{"formula": "bixbyite In2O3", "sg": "Ia-3, cubic", "case": "gallium-for-indium substitution next to a zinc-for-indium substitution, charge 0, spin 1/2, on the In site with 6 O at a mean 2.18 Å and the In site with 6 O at a mean 2.19 Å, about C1 symmetry, nucleus: In with 6 O at 2.13 to 2.27 Å, 4.83 Å from the atom with the most spin", "xc": "PBEsol on HSE06 geometries", "remark": "a lower, rearranged state exists; the isotropic part lacks core polarization", "isotropic hyperfine coupling constant a_iso for ¹¹⁵In [MHz]": -43.5, "¹¹⁵In dipolar hyperfine coupling T (A∥ = A_iso + 2T) [MHz]": 2.21}
{"formula": "zincblende InP", "sg": "F-43m, cubic", "case": "phosphorus-on-indium antisite defect next to a phosphorus-on-indium antisite defect, charge -1, spin 1/2, about C1 symmetry, nucleus: In with 4 P at 2.55 to 2.58 Å, 3.83 Å from the atom with the most spin", "xc": "r2SCAN on HSE06 geometries", "remark": "this charge is never the stable one; the isotropic part lacks core polarization; in a test radical the isotropic part was over 25% off the all-electron value", "isotropic hyperfine coupling constant a_iso for ¹¹⁵In [MHz]": 193, "¹¹⁵In dipolar hyperfine coupling T (A∥ = A_iso + 2T) [MHz]": 5.84}